Compound & Space group & Case & Method & Electron effective mass m* [mₑ] \\
\hline
trigonal GeBi2Sb2Te7 & P3m1 & - & GLLB-SC & 0.13 \\
ordered GeSe0.5Te0.5 & - & freestanding sheet, ε_biax = +1% in plane & DFT-r2SCAN & 0.20 \\